{"compound": "α-cristobalite SiO2(101) with 4.9 single silanols per nm²", "system": "band of the Si-O stretch of OH bonded to Si (mixed with the motion of the slab's own bonds; 5 modes per cell) at the reacting site after the step O-SiMe3* + Si2Cl6 → O-Si(SiCl3)Cl2* + SiMe3Cl (earlier: SiMe3(NMe2) binds at O-H and loses NMe2 as HNMe2; SiCl3 = trichlorosilyl), 1.6 nm² cell", "method": "DFT-PBEsol", "remark": "not checked against measurements; the product may have lower forms; rough, from few k-points", "infrared intensity (per cell, summed over both in-plane directions) [km/mol]": 300}